Calculated properties

compound, symmetry, theory, remark, result
Y2Ni3PdP4, P-4m2, DFT (r2SCAN), -, electric field gradient Vzz at Y -0.77 ×10²¹ V/m²; (Vxx − Vyy)/Vzz at the Y site 0.07
TaMoCo6, "P-6m2, No. 187", DFT (r2SCAN), -, PDOS(EF) of tantalum 5d orbitals per eV per atom of Ta 0.24; PDOS(EF) of molybdenum 4d orbitals per eV per atom of Mo 0.47; PDOS(EF) of cobalt 3d orbitals per eV per atom of Co 0.55
Y2Ni4PdAs3, P-4m2, DFT (r2SCAN), -, absorptive part of the interband relative permittivity at 0.5 eV 67; absorptive part of the interband relative permittivity at 0.75 eV 36; absorptive part of the interband relative permittivity at 1 eV 31; absorptive part of the interband relative permittivity at 1.25 eV 26; absorptive part of the interband relative permittivity at 1.5 eV 22; absorptive part of the interband relative permittivity at 2 eV 15
BaMg11Zn, C2/m, DFT (r2SCAN), "metallic, and in good metals electrons carry most of the heat", "bulk/shear modulus ratio 1.42; longitudinal elastic wave velocity (vl) 5.32 km/s; transverse acoustic velocity 3.21 km/s; Debye sound velocity vD 3.55 km/s; Debye temperature θD 364 K; κL,min 0.78 W/(m K)"